Compound & Case & Method & net μ$_{spin}$ per cell [μ_B] & Largest atomic spin magnetic moment [μ_B] \\
\hline
magnesium metagermanate ilmenite & Ag substituting for Mg (AgMg), 1 out of 8 & DFT-PBE & 1 & 0.402 \\